1. Ca₃Rh₄Sn₄ (#217): DFT-r2SCAN theoretical bandgap energy 0.00 eV
2. Sr2LaBiO6 (P21/c): DFT-HSE06 theoretical bandgap energy 3.49 eV
3. MnZrO₃ (#148): DFT-r2SCAN theoretical bandgap energy 2.91 eV
4. stillwellite (CeSiBO₅) (#144): DFT-HSE06 theoretical bandgap energy 4.69 eV